At the DFT-r2SCAN level, Pd8ZrMg2 in C2/m shows a formation energy of -0.60 eV per atom.
According to r2SCAN+U, V2YBa2F11 in P32 has a formation energy of -3.76 eV per atom.
According to DFT-r2SCAN, AlAu2BaGe in P4/nmm has a formation energy of -0.61 eV per atom.
At the DFT-r2SCAN level, Au2Cu4Pt in I4/mmm shows a formation energy of -0.02 eV per atom.
At the r2SCAN+rVV10 level, Sr3CdBr6Cl2 in C2/m shows a formation energy of -2.13 eV per atom.
According to DFT-r2SCAN, Ga4Ag2Sr3 in C2/m has a formation energy of -0.45 eV per atom.
At the DFT-r2SCAN level, CuYOS in P21 shows a formation energy of -2.14 eV per atom.
At the DFT-r2SCAN level, WNi2Ir in Pmmn shows a formation energy of -0.15 eV per atom.
At the DFT-r2SCAN level, Zr3Cu6Ga5 in Immm shows a formation energy of -0.40 eV per atom.
According to r2SCAN+rVV10, C18H19NO2 in P-1 has a formation energy of -0.14 eV per atom.
According to DFT-r2SCAN, AlHoTeO6 in P-31c has a formation energy of -2.61 eV per atom.
At the DFT-r2SCAN level, Zr4Sr3RaO12 in Amm2 shows a formation energy of -3.56 eV per atom.
At the DFT-r2SCAN level, Sr3PtGe3 in C2/m shows a formation energy of -0.78 eV per atom.
According to r2SCAN+rVV10, InAgBaP2 in C2/m has a formation energy of -0.59 eV per atom.
At the DFT-r2SCAN level, Sr3Rh4Sn4 in I-43m shows a formation energy of -0.70 eV per atom.
According to r2SCAN+rVV10, TlCuOsCl6 in C2 has a formation energy of -0.78 eV per atom.
According to DFT-r2SCAN, Ga2InRhSc4 in R-3m has a formation energy of -0.68 eV per atom.
According to r2SCAN+U, UPbF6 in Fm-3m has a formation energy of -3.39 eV per atom.
At the r2SCAN+rVV10 level, PdSiTe4 in Cmc21 shows a formation energy of -0.13 eV per atom.
At the DFT-r2SCAN level, Ga3Pd4YSr2 in P-4m2 shows a formation energy of -0.76 eV per atom.
According to DFT-r2SCAN, Ta3HfN6 in P21/m has a formation energy of -1.38 eV per atom.
At the DFT-r2SCAN level, Sn4In3Ca2 in C2/m shows a formation energy of -0.30 eV per atom.
At the DFT-r2SCAN level, Ga6Sr in P4/mmm shows a formation energy of -0.30 eV per atom.
According to DFT-r2SCAN, SnGa5 in Cmmm has a formation energy of 0.17 eV per atom.
At the DFT-r2SCAN level, AlAuZr in P-62m shows a formation energy of -0.70 eV per atom.
At the DFT-r2SCAN level, MgCaSi in F-43m shows a formation energy of -0.41 eV per atom.
According to DFT-r2SCAN, Pt7Co2 in Fmmm has a formation energy of -0.12 eV per atom.
At the DFT-r2SCAN level, Pd4TiHf2As4 in Pm shows a formation energy of -0.80 eV per atom.
According to DFT-r2SCAN, Li3Tm3ZrSe8 in R-3m has a formation energy of -1.88 eV per atom.
According to r2SCAN+U, VTaF6 in R-3m has a formation energy of -3.17 eV per atom.
At the DFT-r2SCAN level, Hf2NiSrN4 in Cmcm shows a formation energy of -1.34 eV per atom.
At the r2SCAN+U+rVV10 level, Mn2I5Cl in Pm shows a formation energy of -0.63 eV per atom.